Simulation summary

At the r²SCAN level, P_Cu at the (111) CTB in Cu in Fm3̄m (remark: this method missed its lab check) shows a change in fault energy per 1% of sites, estimated for a dilute random solid solution of -6.4 mJ/m².